Computed values

At the r²SCAN+U level, Mn7O6Br2 (#115) shows a noncollinear (NCL) energy gain ΔE vs. the lowest collinear (CL) state of 1.5 meV per magnetic atom, a stabilisation energy of non-collinear magnetic order at fixed crystal structure of 1.2 meV per magnetic atom, an energy gain of noncoplanar order over the lowest coplanar or collinear state of 0.0 meV per magnetic atom, an energy gain ΔE of the lowest spin order identified, collinear or noncollinear, vs. the candidate's own order of 1.5 meV per magnetic atom, a ∠(Si, Sj) for the closest spins that are neither parallel nor antiparallel of 137 ° and a m_net per magnetic atom (spins free to rotate) of 0.33 μ_B.